* atomic H on Al-terminated RuAl(100) with 13.0 H per nm² preadsorbed, 1.07 nm² of surface per periodic cell: rev-vdW-DF2 minimum adsorbate–surface H–Ru distance 1.67 Å
* H2 on Ru(10-15) with 1.2 p-cymene nm⁻² preadsorbed, 1.69 nm² cell, cymene: p-cymene: rev-vdW-DF2 (remark: an adsorbed state may be short-lived; it may split as it lands) minimum adsorbate–surface H–Ru distance 1.72 Å, hydrogen–hydrogen bond length in the adsorbate 0.95 Å